Calculated properties

formula, case, functional, remark, reaction barrier referenced to the separately adsorbed reactants [eV]
the reaction Rh(MeCp)* + O* → Rh* + cyclo[C(CH3)(O)CHCHCHCH]* on Rh(211), -, rev-vdW-DF2, "this method missed its lab check; the saddle is only one stage's, and another may be higher; a much lower path may exist; DFT didn't follow the whole path", 2.15
the reaction cyclo[CCCH2CH2CCCH2CH2]* + O* → cyclo[CCCH2CH2CCCH2CH]* + OH* on Ir(211), -, RPBE//rev-vdW-DF2, -, 1.76
reaction MoCp(CO)2(NO)* + O* → Mo(cyclo[CCHCHCHCH])(CO)2(NO)* + OH* on Mo(321), -, RPBE//rev-vdW-DF2, -, 2.12
the reaction NH3* + Cl* → NH2* + HCl* on Al-terminated θ-CuAl2(001), -, r2SCAN+rVV10//rev-vdW-DF2, the same calculation in rev-vdW-DF2 missed its lab check; a lower minimum lies just before the saddle, 1.78
CH₂CC* + O* → CHCC* + OH* on Ru(101̄1), -, r2SCAN+rVV10//rev-vdW-DF2, the same calculation in rev-vdW-DF2 missed its lab check, 1.75
CH₃N(C)CH₃* + O* → CH₃N(C)CH₂* + OH* on W(110), -, r2SCAN+rVV10//rev-vdW-DF2, the same calculation in rev-vdW-DF2 missed its lab check, 1.46
the reaction RuH* + H* → Ru* + H2* on Ru/Si-terminated CsCl-type RuSi(110), -, rev-vdW-DF2, "this method missed its lab check; a lower path, on which other bonds change too, may exist", 1.36
CH₃CH(CH₂)NC(CH₃)NCH(CH₃)CH₃* + O* → CH₃CH(CH)NC(CH₃)NCH(CH₃)CH₃* + OH* on Co(0001), -, RPBE//rev-vdW-DF2, -, 1.23
reaction AlH(CH₃)₂Br* + TaBr₄* → Al(CH₃)₂Br* + TaHBr₄* on the Al-terminated Al₃Ta(110) surface, -, rev-vdW-DF2, "this method missed its lab check; close to its periodic image, so may depend on the cell's size; the barrier may be too low, as DFT didn't follow the whole path; a much lower path may exist", 2.08
reaction Al(C2H5)2* + TiCpCl3* → Al(C2H5)2Cl* + TiCpCl2* on Al-terminated Al3Ti(110), -, r2SCAN+rVV10//rev-vdW-DF2, the same calculation in rev-vdW-DF2 missed its lab check; may include the slab's own magnetism; a lower minimum lies just before the saddle; the top lies below the separated reactants or products, -0.01
Ir(CH₂CHCH₂)(CO)₃* + H* → Ir(CO)₃* + CH₃CHCH₂* on the Si-terminated IrSi(011) surface (b < a < c), -, RPBE//rev-vdW-DF2, a much lower path may exist; DFT didn't follow the whole path, 1.61
reaction Pt(CH3)3(Cp)* + H* → Pt(CH3)2(Cp)* + CH4* on Si-terminated PtSi(011) (axes b < a < c), -, RPBE//rev-vdW-DF2, -, 1.09
Ta(NH)F₂* + H* → Ta(NH)F* + HF* on the N-terminated ε-TaN(101̄1) surface, -, rev-vdW-DF2, "this method missed its lab check; freeing the products takes more than this barrier; only an estimate, as no saddle converged; a reactant or product has no intact minimum", 2.89
N₂H₄(a) + O(a) → NH₂NH(a) + OH(a) step on a β-Mo₂N(001) slab with both Mo and N in the terminating layer, -, optB88-vdW//rev-vdW-DF2, the same calculation in rev-vdW-DF2 missed its lab check; a lower minimum lies just before the saddle; the top lies below the separated reactants or products, -0.12
the reaction NiCp(NO)* + H* → Ni(NO)* + CpH* on Al/Ni-terminated NiAl(110), -, rev-vdW-DF2, "this method missed its lab check; the saddle is only one stage's, and another may be higher; DFT didn't follow the whole path", 2.03
the reaction Sc(N(CH3)2)3* + H* → Sc(N(CH3)2)2* + HN(CH3)2* on Al/Sc-terminated Al3Sc(111), -, optB88-vdW//rev-vdW-DF2, "the same calculation in rev-vdW-DF2 missed its lab check; the saddle is only one stage's, and another may be higher; DFT didn't follow the whole path", 1.10
formation of HiPr-amd* and NH₂NH* from iPr-amd* and N₂H₄* on the Cu(111) facet, "HiPr-amd: N,N'-diisopropylacetamidine, iPr-amd: N,N'-diisopropylacetamidinate", r2SCAN+rVV10//rev-vdW-DF2, the same calculation in rev-vdW-DF2 missed its lab check, 0.56
surface reaction Al(CH₃CH(CH₂)CH₃)3F(ads) + RhF₅(ads) → Al(CH₃CH(CH₂)CH₃)2F(ads) + Rh(CH₃CH(CH₂)CH₃)F₅(ads) on RhAl(110) with Al/Rh termination, -, RPBE//rev-vdW-DF2, "a lower path, on which other bonds change too, may exist; only an estimate, as no saddle converged; a reactant or product has no intact minimum", 2.49
reaction NiCp(NO)* + H* → Ni(NO)* + CpH* on Ni-terminated δ-Ni2Si(100) (axes b < a < c), -, RPBE//rev-vdW-DF2, "the saddle is only one stage's, and another may be higher; DFT didn't follow the whole path", 0.61